Computed values

compound; symmetry; system; functional; ionization potential (IP) [eV]
Ca2HgBr6; C2/m; 2D form, 3-layer stack; r²SCAN+D3(BJ); 7.45